Crystal & Symmetry & Case & Theory & Remark & Result \\
\hline
Ti7CuAl6 & P2/m & Mo substituting for Ti (site 2 of 4), 1 in 14 & r²SCAN+SOC & - & average DOS within approximately ±0.4 eV of the Fermi level 0.815 states/eV per atom \\
ZnHfN₂ & I4̄2d, tetragonal & neutral N vacancy (VN), 32-atom supercell, elemental reference states & BEEF-vdW & doubtful: it includes the strain energy of another functional's geometry & E_form 3.31 eV \\
Nb₃WMo₂ & - & (001)-oriented film, ~14 Å thick ({110} of the parent cubic lattice), outermost Mo replaced by Si & HSE06 & - & WF 4.43 eV \\
NaSO₄(001) & P1̄, triclinic & 5.8 Å thin film & HSE06 & - & surface formation energy 0.21 J/m2 \\
Ti₂VGe₆ & C222, orthorhombic & neutral Ge vacancy (Vac_{Ge}) (next to 5 Ge, 4 Ti and 1 V), 36 atoms/cell & HSE06 & - & average DOS within approximately ±0.4 eV of the Fermi level 0.380 states/eV per atom \\
Mg2Zn3S4Se & Cm & - & r²SCAN+D3(BJ)-ATM+SOC & - & effective mass of electrons 0.21 m_0 \\
PbCuF₄(100) & C2/m, monoclinic & 11.7 Å thin film & HSE06 & - & electron affinity χ 4.28 eV \\
NiTi(010) & Pnma, orthorhombic & 4.1 Å thin film & r2SCAN & - & surface formation energy 2.25 J/m2 \\
BaCuGe₃(100) & I4mm, tetragonal & 6.8 Å thin film & HSE12s+SOC & doubtful & average DOS within approximately ±0.2 eV of the Fermi level 0.396 states/eV per atom \\
Hg₂ZnTe₃(112̄0) & P3m1, trigonal & 6.7 Å thin film & r2SCAN & - & average nearest-neighbor distance 2.701 angstrom; z_max − z_min of the slab's atomic positions 5.071 angstrom; minimum nearest-neighbour distance 2.593 angstrom \\
Hf₃GaN & Cmcm, orthorhombic & neutral Hf self-interstitial (Hfᵢ), 30-atom supercell, elemental reference states & r²SCAN+SOC & doubtful: it includes the strain energy of another functional's geometry & E_form 6.58 eV \\
BaPtTeO₆(112̄0) & P312, trigonal & 5.3 Å thin film & r2SCAN & doubtful: the cells may differ in a second way, such as a distortion that only some of them made, so their differences needn't come from the stated change & surface formation energy 1.24 J/m2 \\
LiYCu₂P₂ & - & (101̄0)-oriented film, thickness of about 14 Å, with substitution of the outermost Cu by Ag & PBEsol & - & calculated E_gap 0.00 eV \\
Cs2NaFeH6 & P-3m1 & (11-20) surface, 6.2 Å film & PBEsol & - & surface formation energy 0.21 J/m2 \\
cubic TiS₂ & - & substitutional Ge on the Ti site (GeTi), site fraction 1/16 & r²SCAN+SOC & - & substitutional energy 4.24 eV \\
RbAg₃Te₂(110) & C2/m, monoclinic & 8.7 Å thin film & PBEsol & - & ionization potential (IP) 3.84 eV \\
Ca₅Pd₄Au & P4/mmm, tetragonal & - & r2SCAN & - & ΔH_f -0.70 eV/atom \\
InGa₅AsSb₅ & P3m1, trigonal & neutral Sb vacancy (VSb) (site 5 of 5), 36-atom supercell, elemental reference states & r2SCAN & - & E_form 1.65 eV \\
WMoIrAg & Pmma & (001) surface, 9.8 Å film & r2SCAN & - & average nearest-neighbor distance 2.689 angstrom; z_max − z_min of the slab's atomic positions 7.845 angstrom; minimum nearest-neighbour distance 2.663 angstrom \\
Ca₃PdAl₃Ge₂(101̄0) & P6̄2m, hexagonal & 18.0 Å thin film & HSE06 & - & average DOS within approximately ±0.2 eV of the Fermi level 0.405 states/eV per atom \\
Nb4Ru5Ir & P-1 & (100) surface, 8.9 Å film & LDA & - & average DOS within approximately ±0.2 eV of the Fermi level 0.753 states/eV per atom \\
Hf₃Te₂Se₄ & Pm, monoclinic & - & r²SCAN+D3(BJ) & - & mean Se–neighbor distance (3 nearest neighbors) 2.666 angstrom; mean Te–neighbor distance (3 nearest neighbors) 2.871 angstrom \\
Rh₄Ni(0001) & R3̄m, rhombohedral & 10.7 Å thin film & r2SCAN & doubtful & surface formation energy 2.32 J/m2 \\
BaZnO₂ & P3₁21, trigonal & - & HISS & - & Voigt–Reuss–Hill shear modulus 40.11 GPa; VRH-averaged elastic modulus E 106.0 GPa; c11 150.2 GPa; c12 78.47 GPa; c13 71.79 GPa; c33 143.6 GPa \\